Simulation summary

We ran r2SCAN on a (110)-oriented CsCl-type YbTl surface (terminated by YbTl over YbTl) and found that its outer atoms move out from slab middle (Yb) is 0.01 Å and its outer atoms move out from slab middle (Tl) is 0.05 Å. When a (010)-oriented Ti$_5$Ge$_4$ surface (Pnma) (terminated by Ge over Ti) is calculated with r2SCAN, the outer atoms move out from slab middle (Ge) is -0.02 Å. When a (021)-oriented YTi$_2$O$_5$ surface (Pmmn) (terminated by O (out of TiO) over O, Ti (out of TiO) and O) is calculated with r2SCAN, the outer atoms move out from slab middle (O) is -0.19 Å. We ran r2SCAN on a (101)-oriented Sc$_3$RuZn$_2$ surface (P4/mmm) (terminated by ScZn over ScRu) and found that its outer atoms move out from slab middle (Zn) is 0.12 Å and its outer atoms move out from slab middle (Sc) is -0.03 Å. We ran r²SCAN+rVV10 on the (10-1) surface of C14H14Cl2N4Zn (P21) (ending in H over H) and found that its outer atoms move out from slab middle (H) is 0.12 Å. We ran r²SCAN+rVV10 on a (10$\bar{1}$1)-oriented Sc$_2$SbTe surface (P6$_3$/mmc) (terminated by half a plane of Sb over Te) and found that its outer atoms move out from slab middle (Sb) is 0.13 Å. When a (111)-oriented Li$_2$Ca surface (Fd$\bar{3}$m) (terminated by half a plane of Li over Ca) is calculated with r2SCAN, the outer atoms move out from slab middle (Li) is -0.10 Å. We ran r²SCAN+rVV10 on a (110)-oriented Ba$_2$HfS$_4$ surface (I4/mmm) (terminated by half a plane of S over Ba$_2$HfS$_2$) and found that its outer atoms move out from slab middle (S) is -0.24 Å.